Computed values

compound, symmetry, case, theory, remark, result
MnOF, C2/m, -, r²SCAN+U and HSE06, -, static dielectric constant 9.7
parakeldyshite (Na2O7Si2Zr), -, -, r²SCAN, -, dNN(Si–O) 1.60 Å; dNN(Zr–O) 2.06 Å; dNN(Na–O) 2.37 Å
Se4Te, "Cc, monoclinic", -, r²SCAN+rVV10, -, energy of the nonpolar reference structure relative to the polar phase 65.3 meV/atom
Ba2As2O7, P-1, -, r²SCAN, -, static dielectric constant 9.2
As2BrLa3O7, "P4_2/mnm, tetragonal", -, r²SCAN, has imaginary modes, largest imaginary phonon frequency -45 cm^-1; maximum phonon frequency 791 cm^-1
Al2Se2Te2Zn, "P1, triclinic", -, r²SCAN and r²SCAN+rVV10, signs depend on the cell's orientation, EO coefficient r52 -2.66 pm/V; EO coefficient r41 -2.65 pm/V; EO coefficient r63 -2.51 pm/V; EO coefficient r22 -0.59 pm/V; EO coefficient r43 -0.53 pm/V; EO coefficient r53 -0.52 pm/V
wolframite-type InO4V, "P2/c, monoclinic", CB electrons, r²SCAN+SOC, -, Seebeck coefficient S at T = 600 K and doping concentration 1e+18 cm⁻³ -742 uV/K; Seebeck coefficient S at T = 600 K and doping concentration 1e+19 cm⁻³ -544 uV/K; Seebeck coefficient S at T = 600 K and doping concentration 1e+20 cm⁻³ -347 uV/K; Seebeck coefficient S at T = 600 K and doping concentration 1e+21 cm⁻³ -162 uV/K
As4Ba3Mg2, "C2/m, monoclinic", -, r²SCAN+rVV10, -, √⟨u²⟩ per Cartesian component for Ba at 298 K 0.105 Å; √⟨u²⟩ per Cartesian component for Mg at 298 K 0.102 Å; √⟨u²⟩ per Cartesian component for As at 298 K 0.101 Å